First-principles data

* beryllium migrating through the Si⁰-Si³⁺-O linkage (entry 1, Si-Si distance 2.33 Å, Si-O-Si bond angle 114°) in model E of the SiO₂/Si(111) interface with total charge +1 and -1.5% applied strain: r²SCAN (CP2K, relaxed, mesh: 1, test path: True) ΔEf referenced to the atom in the Si crystal and the host at the same charge q -0.986 eV, energy barrier for the hop 0.534 eV